- HCl* + * → Cl* + H* on Al-terminated Al3Ta(110), with * a surface site: RPBE//rev-vdW-DF2 (remark: not checked against measurements) ΔE_rxn (species adsorbed separately) -1.14 eV
- F_O defect in amorphous In2O3, O site with original O–In bond lengths of 2.12, 2.12, 2.18 and 2.25 Å, EF at the CBM, referenced to ½F2 and ½O2: HISS (remark: a learned potential made the glass; not checked against measurements; one site in one model; the ion has left its site, so it's more like an interstitial near a neutral vacancy) charged-state formation energy (q = -1) 1.72 eV
- amorphous Ta2O5 with 4.7 OH per nm², reaction O-H* + MoO2Cl2 → O-MoO2Cl* + HCl at a full inhibitor layer of (dimethylamino)trimethylsilane (bound by SiMe3(NMe2) + H* → SiC3H9* + C2H7N; 3.9 per nm²), 1.27 nm² cell, gas at 10 Pa: transition-state theory on optB88-vdW//r²SCAN+rVV10 (remark: not checked against measurements; from a constrained structure, not a true saddle; one patch of a glass that a learned potential made; the constraint may raise the top; the slab has a lower form; the true top may be higher; with estimated vibrations) log10(r_net / s⁻¹) per site at 250 °C, competing reactions neglected -22.5, log10(r_net / s⁻¹) per site at 400 °C, competing reactions neglected -17.9, log10(r_net / s⁻¹) per site at 550 °C, competing reactions neglected -14.9
- t-phase ZrO2 (P42/nmc) with 9.38% Ca (cation-site basis) and 4.69% compensating O vacancies (O-site basis), fully relaxed, single Zr29Ca3O61 SQS: r²SCAN+rVV10 average Bader charge of Ca 1.59 e, average Bader charge of Zr 2.69 e, average Bader charge of O -1.36 e
- SiHCl3* on Mo(321): detailed balance with unit sticking on rev-vdW-DF2 (remark: this method missed its lab check on binding energies; some starts fell apart, so it may be short-lived) log10 of the desorption rate constant in s⁻¹ at 200 °C 7.1, log10 of the desorption rate constant in s⁻¹ at 300 °C 8.6, log10 of the desorption rate constant in s⁻¹ at 400 °C 9.6
- heterophase boundary joining fcc Rh(111) to C11b-structured MoSi2(110), ordered bottom → top, 3:1 lateral supercell, strained ≤1.6%, close-packed directions in parallel: PBEsol + Landauer transport (remark: the same calculation in r2SCAN missed its lab check on sharp joins of pure metals; an idealized interface; sensitive to the cell, as the crystal has few channels) areal resistance 11.9 fΩ m², average electron reflection coefficient, incident from the bottom Rh 97.3 %, R̄ (incident from the upper MoSi2) 49.8 %, Landauer conductance per unit area 0.06189 ×10¹⁵ S/m²
- hydroxylated monoclinic HfO2(-111) surface (2.3 terminal OH/nm², 2.3 bridging OH/nm²), F atom (bonded to C, and to Hf of the surface) of intact adsorbed hexafluoroacetylacetone (enol), θ = 0.76 nm⁻²: PBEsol ΔSCF on r²SCAN+rVV10 geometries (remark: not checked against measurements; at best metastable, as a reacted form is lower; a bond of the surface opens) F 1s BE shift (ref. C-bonded F in Hhfac gas, 1.35 Å from its non-H neighbor) -1.46 eV
- sinoite (N2OSi2), Fe-for-Si substitution, charge +1, spin 3/2, about C1 symmetry, nucleus: N with 2 Si at 1.74 to 1.76 Å and 1 Fe at 1.80 Å, 1.8 Å from the atom with the most spin: PBEsol on HSE06 geometries (remark: the ground state is unsure) isotropic ¹⁴N hfcc 0.11 MHz, ¹⁴N anisotropic hyperfine constant b (A∥ = a + 2b) 2.93 MHz, spin density integrated over the atom's Voronoi cell 0.160 electrons
- the aqueous cleavage of the Zn-O bond of Zn(OH)(H2O)2-OSn(OH)3 (a cluster model of an oxide of In, Ga, Zn or Sn, such as IGZO or ITO) by OH⁻, 3 further explicit waters, etchant at 1 mol/L, hydrolysis: LC-ωPBE-D3(BJ)/SMD//B3LYP-D4 (remark: this method missed its lab check; the metal has fewer neighbors than in many solids, so may react far more easily than its film; the metal may hold too few waters; ωB97M-V's barriers on metals are below measured ones; forms with a further bridge, which can be much lower, were left out) activation free energy at 25 °C (largest rise from the reactants or any earlier minimum) 63.6 kJ/mol, log10 of the reaction rate per bond in 1/s from the Eyring equation at 25 °C with 1 M etchant 1.7
- gas-phase reaction HfCpCl3 + SiF(OSiH3)3 → HfCl3F + Si(OSiH3)3(cyclo[CHCHCHCHCH]), second reactant: a molecular model of a fluoride; surface modeled: silica: transition-state theory with Eckart tunneling on PW6B95-D3(BJ)//ωB97X-D3(BJ) (remark: not checked against measurements) log10 of the bimolecular rate constant in cm³/(molecule·s) at 100 °C (high-pressure limit) -41.0, log10 of the bimolecular rate constant in cm³/(molecule·s) at 200 °C (high-pressure limit) -36.0, log10 of the bimolecular rate constant in cm³/(molecule·s) at 300 °C (high-pressure limit) -32.7, log10 of the bimolecular rate constant in cm³/(molecule·s) at 400 °C (high-pressure limit) -30.3
- transition state of the gas-phase protolysis Ru(EtCp)(dmpd) + HCl → Ru(dmpd)Cl + EtCpH, singlet path; EtCpH: 1-ethylcyclopentadiene, dmpd: 2,4-dimethylpentadienyl: ωB97X-D3(BJ) d(H–C) of the forming bond 1.15 Å, Mayer bond order between the bond-forming H and C atoms 0.76
- GaN (P63mc) at a doping level of 2.7×10²¹ cm⁻³ (6.25% substitution of N by Ge), neutral dopants in a periodic supercell, undoped r2SCAN lattice parameters, without SOC: r2SCAN meta-GGA (remark: not checked against measurements; the valence band edge is ill-defined) calculated mean energy of the third-lowest majority-spin impurity band in the gap (above the valence band edge) 1.36 eV, calculated bottom of the third-lowest majority-spin impurity band in the gap (above the valence band edge) 0.72 eV, calculated top of the third-lowest majority-spin impurity band in the gap (above the valence band edge) 1.92 eV, filling of the third-lowest majority-spin impurity band in the gap 79 %, share on Ge of the third-lowest majority-spin impurity band in the gap 33 %, share on Ge's neighbors of the third-lowest majority-spin impurity band in the gap 29 %
- CH3N(C)CH2C* + O* → CH3N(C)CHC* + OH* step on the (111) surface of Ni: harmonic transition-state theory on r²SCAN+rVV10//rev-vdW-DF2 (remark: the same calculation in rev-vdW-DF2 missed its lab check on barriers) 200 °C forward rate constant per site at unit coverages, log10(k/s⁻¹) 4.2, 300 °C forward rate constant per site at unit coverages, log10(k/s⁻¹) 5.7, 400 °C forward rate constant per site at unit coverages, log10(k/s⁻¹) 6.8, common logarithm of the rate constant of the back reaction in s⁻¹ per site, at 300 °C and unit coverages 4.8
- an isolated pair of neutral B and Se atoms, lowest electronic state found, positive if the Se end is positive: scalar-relativistic r²SCAN μ at 0.35 Å separation -1.01 D, μ at 0.4 Å separation -1.78 D, μ at 0.45 Å separation -0.88 D, μ at 0.5 Å separation -0.65 D, μ at 0.6 Å separation -0.49 D, μ at 0.7 Å separation 0.34 D
- HfCpN adsorbed on Hf/N-terminated HfN(100): rev-vdW-DF2 (remark: the program warned about an electronic state) d(Hf–N) in the adsorbate 1.93 Å
- Hf2Si [I4/mcm, tetragonal], random substitution of hafnium by silicon, concentration 9% on the hafnium sublattice, 6.2 per 100 sites overall: GGA-PBEsol typical Si–Si NN distance 2.53 Å, typical interatomic distance from silicon to the closest hafnium atom 2.73 Å, typical Hf–Hf NN distance 2.90 Å